First-principles data

With r²SCAN, we obtain for orthorhombic CaYGa$_{3}$ (space group Cmcm, No. 63) a plasma frequency of 2.51 eV, a rms Fermi velocity of 3.15 ×10⁵ m/s, a resistivity times mean free path of 27.5 ×10⁻¹⁶ Ω m², a lowest plasma frequency of 1.61 eV, a highest plasma frequency of 3.34 eV and a resistivity times mean free path along best axis of 17.0 ×10⁻¹⁶ Ω m².
Calculations on tetragonal Ti$_{2}$AuAl (space group P4/mmm, No. 123) with r²SCAN yield a mean Bader basin volume (Ti) of 11.8 Å³, a mean Bader basin volume (Au) of 27.8 Å³ and a mean Bader basin volume (Al) of 14.1 Å³.